Crystal  Theory  Total magnetic moment per atom [μ_B/atom]
B2 neptunium monotelluride  DFT-r2SCAN  2.48